We ran r²SCAN-D4/SMD//B3LYP-D4 on Si-Si bond cleavage in SiF3-Si(SiH3)3 (a cluster model of silicon) by OH⁻ in aqueous solution (1 M etchant, 3 more waters treated explicitly, associative channel) (remark: this method missed its lab check; in ωB97M-V/SMD it lies below a neighboring minimum, so is no barrier from that side) and found that its Gibbs free energy of TS3 (H transfer) relative to the separated reactants at 25 °C is -55.5 kJ mol⁻¹.